When La8Fe2As9 (C2/m, no. 12) is calculated with r2SCAN, the calculated band gap is 0.00 eV. When Zr2Co (I4/mcm, no. 140) is calculated with r2SCAN, the density is 7.18 g/cm³, the energy above competing phases is 46 meV/atom, the cohesive energy is 5.54 eV/atom and the states at Fermi level is 0.85 per eV per atom. We ran DD-r²SCANH with spin-orbit coupling on CsKCdO2 (C2/c, no. 15) and found that its calculated band gap is 3.79 eV. When Sr2FeO3F (P4/mmm, no. 123) is calculated with r²SCAN linear response, mean field, the mean-field Néel temperature by linear response is 1273 K. We ran r²SCAN+U on Ac2AlTiO6 (C2/m) and found that its calculated band gap is 1.39 eV. We ran DD-r²SCANH with spin-orbit coupling on CsSbS2 (C2/c) and found that its excess of the least direct gap over the band gap by DD-r2SCANH is 0.00 eV. When BaCuSeF (P4/nmm, no. 129) is calculated with r²SCAN+rVV10, the net moment is 0.00 μB/atom. We ran PBE on zinc-blende GaN (F-43m) and found that its net moment is 0.00 μB/atom. When zinc blende BeTe is calculated with DD-RSH-CAM with spin-orbit coupling, the calculated band gap is 2.61 eV. As measured, it has a band gap of 2.8 eV (indirect). We ran r²SCAN+rVV10 on NaGeIrO5 (C2/c, no. 15) and found that its largest atomic moment is 0.51 μB, its magnetisation is 0.16 T, its size of the spin polarisation at Fermi level is 69 % and its lead of parallel spins over the best other order is 16.6 meV per magnetic atom. When Rb2HfBr6 (Fm-3m, no. 225) is calculated with PBE, the density is 4.16 g/cm³, the energy above competing phases is -54 meV/atom and the cohesive energy is 3.45 eV/atom. When NaBiO2 (C2/c) is calculated with HSE06, the energy of formation is -1.31 eV/atom.